Within HSE06 on r2SCAN geometries, a Ga atom (neighbours O at 1.88, 1.88, 1.97 and 2.02 Å; H at 1.79 Å; nearest metal Zn at 2.94 Å; 1.53 Å from the defect) at an O vacancy holding one H (charge +1; as H on metal; the missing O was bonded to 2 In and 1 Ga; nearest metals Ga at 1.5 Å, In at 2.2 Å, In at 2.7 Å, Ga at 3.5 Å and Ga at 3.6 Å) in amorphous InGaZnO4 quenched at 270 K/ps (remark: such values missed their lab check; a learned potential made the glass) is found to have a ⁷¹Ga quadrupole coupling C_Q (eQV_zz/h) of 15.7 MHz and a ηQ of 0.83.